First-principles data

Q: What does PET-MAD-S 1.6+D3(BJ) (machine-learned potential) give for F6 Li1 Sb1 (R-3)?
A: The heat of formation is -2.8 eV/atom.